Computed values

| Compound | Symmetry | System | Theory | Result |
|---|---|---|---|---|
| ordered Mg$_{0.5}$Zn$_{0.5}$Se | Cm, #8 | neutral Mg antisite on the Zn site (site 2 of 3), supercell of 24 atoms | SG4 | calculated largest E$_{g}$ near the Fermi energy 1.950 eV; calculated E$_{LUMO}$ − E$_{HOMO}$ 1.950 eV |
| ordered In$_{0.25}$Ga$_{0.25}$Al$_{0.5}$Sb | Amm2, #38 | Zn substitutional on Ga (site 2 of 2), site fraction 1/4 | HSE | calculated largest E$_{g}$ near the Fermi energy 0.982 eV; calculated E$_{LUMO}$ − E$_{HOMO}$ 0.000 eV |
| Rb$_{2}$GeCl$_{4}$Br$_{2}$ | I4/mmm, #139 | S substitutional on Cl, site fraction 1/16 | HSE | calculated largest E$_{g}$ near the Fermi energy 2.215 eV; calculated E$_{LUMO}$ − E$_{HOMO}$ 0.000 eV |
| K2NiF4-type Ca$_{2}$SiO$_{4}$ | - | Se substitutional on O (next to 2 Si), dopant: Se, 5% | HSE | calculated largest E$_{g}$ near the Fermi energy 5.242 eV; calculated E$_{LUMO}$ − E$_{HOMO}$ 5.242 eV |
| Ba$_{2}$NiTe$_{4}$O$_{10}$Cl$_{2}$ | P$\bar{1}$, #2 | - | HSE | calculated largest E$_{g}$ near the Fermi energy 4.439 eV; calculated E$_{LUMO}$ − E$_{HOMO}$ 4.439 eV; maximum atom-resolved spin moment 1.721 μ_B |
| Mg$_{2}$Y$_{3}$CrS$_{8}$ | R$\bar{3}$m, #166 | - | HSE | calculated largest E$_{g}$ near the Fermi energy 2.042 eV; calculated E$_{LUMO}$ − E$_{HOMO}$ 2.042 eV; maximum atom-resolved spin moment 3.060 μ_B |
| Sb$_{2}$Se$_{2}$Te | R3m, #160 | - | HSE | calculated largest E$_{g}$ near the Fermi energy 0.615 eV; calculated E$_{LUMO}$ − E$_{HOMO}$ 0.615 eV |
| SnGe$_{4}$O$_{9}$ | C2, #5 | - | HSE | calculated largest E$_{g}$ near the Fermi energy 4.620 eV; calculated E$_{LUMO}$ − E$_{HOMO}$ 4.620 eV |
| AlIn$_{8}$As$_{9}$ | Cm, #8 | dopants on nearby sites | HISS | calculated largest E$_{g}$ near the Fermi energy 0.970 eV; calculated E$_{LUMO}$ − E$_{HOMO}$ 0.970 eV |
| K$_{4}$H$_{2}$ClBr | P2/m, #10 | - | HSE12 | calculated largest E$_{g}$ near the Fermi energy 5.029 eV; calculated E$_{LUMO}$ − E$_{HOMO}$ 5.029 eV |
| Sn$_{2}$Si$_{5}$Ge$_{7}$ | P1, #1 | - | TASK | calculated largest E$_{g}$ near the Fermi energy 0.891 eV; calculated E$_{LUMO}$ − E$_{HOMO}$ 0.891 eV |
| CrVP$_{2}$O$_{8}$F$_{2}$ | P$\bar{1}$, #2 | neutral vacant P site, supercell of 28 atoms | HSE | calculated largest E$_{g}$ near the Fermi energy 2.163 eV; calculated E$_{LUMO}$ − E$_{HOMO}$ 2.163 eV; cell spin magnetic moment 1 μ_B; maximum atom-resolved spin moment 1.110 μ_B |